Calculated properties

## Ag4SO4 (I-42m)
r2SCAN results
calculated band gap: 0.16 eV

## Mg$_{5}$ZrTa$_{2}$N$_{8}$ (C2/m, No. 12)
HSE06 results
calculated band gap: 1.47 eV

## KNbTe$_{2}$ (P6$_{3}$/mmc, No. 194)
HSE06 results
calculated band gap: 0.90 eV

## YTe3 (P21/m)
r²SCAN+rVV10 results
calculated band gap: 0.00 eV

## IrTa$_{3}$O$_{9}$ (P6$_{3}$22, No. 182)
r²SCANh results
calculated band gap: 3.18 eV

## PtSiS (R3, No. 146)
HSE06 results
calculated band gap: 2.08 eV

## Li$_{3}$ScTiV$_{3}$Co$_{5}$Ge$_{5}$ (Cm, No. 8)
HSE06 results
calculated band gap: 1.39 eV

## GeSi$_{2}$ (P-3m1, No. 164)
HSE06 results
calculated band gap: 1.07 eV